W₄Mo₃ in R3̄m, rhombohedral, (0001)-plane biaxial strain: +1.2%
functional: DFT-PBEsol
density of states within about 0.2 eV of the Fermi level: 0.513 states/eV per atom
energy relative to the unstrained cell: 7.041 meV/atom
mean in-plane stress, positive in tension: 6.005 GPa

Ti3Mo5 in P4/mmm, +2.4% biaxial strain in the (110) plane, other dimensions held
functional: DFT (LDA)
density of states within about 0.2 eV of the Fermi level: 1.155 states/eV per atom

Hf₃AuN in Pm3̄m, cubic, (110)-plane biaxial strain: +1%
functional: r2SCAN+D3(BJ)-ATM
density of states within about 0.2 eV of the Fermi level: 0.501 states/eV per atom
energy relative to the unstrained cell: 3.205 meV/atom
mean in-plane stress, positive in tension: 3.071 GPa

Ni2AgSn6 in C2/m, -0.75% biaxial strain in the (001) plane
functional: DFT-PBEsol
density of states within about 0.2 eV of the Fermi level: 0.415 states/eV per atom
energy relative to the unstrained cell: 0.561 meV/atom
mean in-plane stress, positive in tension: -0.611 GPa

A15 Mo₃Si in Pm3̄n, cubic, under uniaxial strain of -1.5% in the [001] direction
functional: DFT-PBEsol
remark: doubtful
density of states within about 0.2 eV of the Fermi level: 0.492 states/eV per atom

VMnIrCo in Pmmm, orthorhombic
functional: N12
density of states within about 0.2 eV of the Fermi level: 0.957 states/eV per atom
mean Fermi velocity: 3.602 10⁵ m/s
spin polarisation near the Fermi level: -13.56 %
largest spin moment on one atom: 1.602 μB

SnSe in P6₃/mmc, hexagonal
functional: TM
density of states within about 0.2 eV of the Fermi level: 0.222 states/eV per atom
mean Fermi velocity: 7.172 10⁵ m/s
energy relative to the I4/mmm structure: 19.47 meV/atom

NbIr in P4/mmm, tetragonal, (100)-plane biaxial strain: -2.4%
functional: MS2
density of states within about 0.2 eV of the Fermi level: 0.781 states/eV per atom
mean Fermi velocity: 6.255 10⁵ m/s

V₂GaB in P6₃/mmc, hexagonal, fixed V₂GaC cell
functional: DFT (LDA)
density of states within about 0.2 eV of the Fermi level: 0.331 states/eV per atom

NiPd2Sn4 in Cm, -4.5% biaxial strain in the (010) plane
functional: DFT-r2SCAN
density of states within about 0.2 eV of the Fermi level: 0.369 states/eV per atom
energy relative to the unstrained cell: 42.85 meV/atom
mean in-plane stress, positive in tension: -8.586 GPa

Zr₂BiN in P6₃/mmc, hexagonal
functional: DFT (LDA)
density of states within about 0.2 eV of the Fermi level: 0.466 states/eV per atom

PtCu₃ in P4/nmm, tetragonal, (001)-plane biaxial strain: -2.4%
functional: DFT (LDA)
density of states within about 0.2 eV of the Fermi level: 0.516 states/eV per atom

Ti₂VSi₃ in Amm2, orthorhombic, (010)-plane biaxial strain: -0.5%
functional: DFT-r2SCAN
density of states within about 0.2 eV of the Fermi level: 0.565 states/eV per atom
energy relative to the unstrained cell: 0.645 meV/atom
mean in-plane stress, positive in tension: -1.153 GPa

V₂Cu in Fmmm, orthorhombic, (001)-plane biaxial strain: +0.8%
functional: SG4
density of states within about 0.2 eV of the Fermi level: 0.837 states/eV per atom
mean Fermi velocity: 3.269 10⁵ m/s
energy relative to the unstrained cell: 1.321 meV/atom
mean in-plane stress, positive in tension: 2.065 GPa

NiAgPd2In2 in P3m1
functional: BLYP
density of states within about 0.2 eV of the Fermi level: 0.472 states/eV per atom

IrB2 in Pmmn, at 15 GPa
functional: optB88-vdW
density of states within about 0.2 eV of the Fermi level: 0.262 states/eV per atom

DyPdAl₂ in Cmcm, orthorhombic
functional: DFT-HSE06
density of states within about 0.2 eV of the Fermi level: 0.368 states/eV per atom
spin polarisation near the Fermi level: -21.22 %
largest spin moment on one atom: 5.093 μB

YAgCuCd in F4̄3m, cubic
functional: rSCAN
density of states within about 0.2 eV of the Fermi level: 0.662 states/eV per atom
mean Fermi velocity: 5.219 10⁵ m/s

TiNb₂TaC₄ in P2/m, monoclinic, sheared by +2.4% between the [100] and [010] axes
functional: DFT-r2SCAN
density of states within about 0.2 eV of the Fermi level: 0.325 states/eV per atom
energy relative to the unstrained cell: 4.127 meV/atom
shear stress: 5.135 GPa

RuPtAgAl in F-43m
functional: DFT (LDA)
density of states within about 0.2 eV of the Fermi level: 1.256 states/eV per atom
mean Fermi velocity: 2.232 10⁵ m/s
spin polarisation near the Fermi level: -4.16 %
largest spin moment on one atom: 0.158 μB

Fe₂CrMn in Fm3̄m, cubic
functional: DFT-PBEsol
density of states within about 0.2 eV of the Fermi level: 0.997 states/eV per atom
mean Fermi velocity: 2.574 10⁵ m/s
spin polarisation near the Fermi level: 49.64 %
shear modulus (Hill average): 96.41 GPa
Young's modulus (Hill average): 256.0 GPa
elastic constant C11: 311.3 GPa

Ta2Au3 in I4/mmm, -1% uniaxial strain along [100]
functional: vdW-DF3-opt1
density of states within about 0.2 eV of the Fermi level: 0.602 states/eV per atom

Ba₂PtNi₃ in R3̄m, rhombohedral
functional: DFT-HSE06
density of states within about 0.2 eV of the Fermi level: 0.123 states/eV per atom
shear modulus (Hill average): 26.08 GPa
Young's modulus (Hill average): 70.72 GPa
elastic constant C11: 118.4 GPa
elastic constant C12: 59.46 GPa
elastic constant C13: 63.14 GPa

Ca₂Pd₃AgSn₄ in P4̄m2, tetragonal, fixed Ca₂Pd₃AgGa₄ cell
functional: TM
remark: doubtful: the k-mesh, or the interpolation on it, may be too coarse
density of states within about 0.2 eV of the Fermi level: 0.430 states/eV per atom